First-principles data

| Compound | Case | Functional | Remark | Result |
|---|---|---|---|---|
| conversion of adsorbed CH3N(CH2)CH2 and adsorbed oxygen into adsorbed CH3N(CH)CH2 and adsorbed OH on Mo(110) | - | rev-vdW-DF2 | not checked against measurements | ΔE_rxn (species adsorbed separately) 0.73 eV |
| gaseous SeO2Cl⁺ | singlet, rearranged, cation of: chlorodioxoselenium | ωB97X-D3(BJ) | - | harmonic wave number ν̃ of vibration 1 of 6 in order of increasing energy 122 cm⁻¹; harmonic wave number ν̃ of vibration 2 of 6 in order of increasing energy 162 cm⁻¹; harmonic wave number ν̃ of vibration 3 of 6 in order of increasing energy 317 cm⁻¹; harmonic wave number ν̃ of vibration 4 of 6 in order of increasing energy 683 cm⁻¹; harmonic wave number ν̃ of vibration 5 of 6 in order of increasing energy 859 cm⁻¹; harmonic wave number ν̃ of vibration 6 of 6 in order of increasing energy 1151 cm⁻¹ |